Calculated properties

trigonal HfZr3Al2C2 (hafnium zirconium aluminum carbide) (space group P3m1, No. 156), Ge_C (next to 6 Zr), 1 in 8; optB88-vdW (remark: doubtful: it includes the strain energy of another functional's geometry); energy of substitution: 3.18 eV
orthorhombic Pt-Zn compound PtZn3 (space group Pmmn, No. 59), Au_Pt, 1 in 8; DFT-PBEsol; energy of substitution: 0.86 eV
trigonal In8Te3Se4S (space group P3m1, No. 156), Br_Se (site 3 of 4), 1 in 12; SevenNet-l3i5+D3(BJ) (machine-learned potential); energy of substitution: -0.28 eV
CrCuAl2 (space group P4/mmm), Ni substituting for Cr, 1 in 8; DFT-r2SCAN (remark: doubtful); energy of substitution: -0.86 eV